Simulation summary

We ran r2SCAN on an O atom (bonded to 1 In, 1 Ga and 1 Zn; to 1 In, 1 Ga and 2 Zn without the defect; 3.64 Å from the defect) at interstitial H (charge -1; as a hydroxyl; nearest metals Ga at 2.6 Å, Zn at 2.6 Å, Zn at 2.7 Å, In at 3.0 Å and Ga at 3.2 Å) in amorphous InGaZnO4 (remark: not checked against measurements; a learned potential made the glass; it may ionize in a larger cell; metals trap two of the electrons, and in HSE06 such forms are almost never as stable as charge +1; includes a lasting rearrangement of the glass; without the cell's charged background, about 0.2 eV higher per unit of positive charge; with the core hole its sign may differ) and found that its initial-state ΔBE(O 1s) vs. the O mean in the defect-free film is -0.56 eV and its defect-induced initial-state shift in the O 1s binding energy of the same atom is -0.75 eV. When an O atom (bonded to 2 In and 2 Zn; 2.32 Å from the defect) at interstitial H (charge -1; as a hydroxyl; nearest metals Zn at 2.4 Å, Zn at 2.6 Å, In at 2.7 Å, In at 2.7 Å and Zn at 2.8 Å) in a-InGaZnO (In:Ga:Zn = 2:1:3) is calculated with r2SCAN (remark: not checked against measurements; a learned potential made the glass; it may ionize in a larger cell; metals trap two of the electrons, and in HSE06 such forms are almost never as stable as charge +1; includes a lasting rearrangement of the glass; without the cell's charged background, about 0.2 eV higher per unit of positive charge; with the core hole its sign may differ), the initial-state ΔBE(O 1s) vs. the O mean in the defect-free film is -0.26 eV and the defect-induced initial-state shift in the O 1s binding energy of the same atom is -0.21 eV. When an O atom (bonded to 2 In and 1 Ga; 3.89 Å from the defect) at interstitial H (charge -1; as H on metal; nearest metals Zn at 1.8 Å, In at 1.9 Å, Zn at 2.5 Å, In at 2.7 Å and Ga at 3.3 Å) in amorphous In-Ga-Zn oxide (In:Ga:Zn = 3:1:2) is calculated with r2SCAN (remark: not checked against measurements; a learned potential made the glass; usually not the lowest form at this charge; includes a lasting rearrangement of the glass; without the cell's charged background, about 0.2 eV higher per unit of positive charge; with the core hole its sign may differ), the initial-state ΔBE(O 1s) vs. the O mean in the defect-free film is -0.31 eV and the defect-induced initial-state shift in the O 1s binding energy of the same atom is 0.01 eV. When an O atom (bonded to 3 Ga; 3.39 Å from the defect) at interstitial H (charge -1; as a hydroxyl; nearest metals Zn at 2.2 Å, Ga at 2.5 Å, Ga at 2.7 Å, In at 2.8 Å and Ga at 3.0 Å) in a-InGaZnO (In:Ga:Zn = 1:3:2) is calculated with r2SCAN (remark: not checked against measurements; a learned potential made the glass; it may ionize in a larger cell; metals trap two of the electrons, and in HSE06 such forms are almost never as stable as charge +1; includes a lasting rearrangement of the glass; without the cell's charged background, about 0.2 eV higher per unit of positive charge; with the core hole its sign may differ), the initial-state ΔBE(O 1s) vs. the O mean in the defect-free film is 0.42 eV and the defect-induced initial-state shift in the O 1s binding energy of the same atom is -0.09 eV. When an O atom (bonded to 2 In and 2 Zn; 2.74 Å from the defect) at an O vacancy holding one H (charge +1; as H on metal; the missing O was bonded to 1 In and 3 Zn; nearest metals Zn at 1.9 Å, Zn at 2.0 Å, Zn at 2.2 Å, In at 2.4 Å and Zn at 3.0 Å) in indium zinc oxide (amorphous, 1 In per 1 Zn) is calculated with r2SCAN (remark: not checked against measurements; a learned potential made the glass; without the cell's charged background, about 0.2 eV higher per unit of positive charge; with the core hole its sign may differ), the initial-state ΔBE(O 1s) vs. the O mean in the defect-free film is 0.26 eV and the defect-induced initial-state shift in the O 1s binding energy of the same atom is 0.35 eV.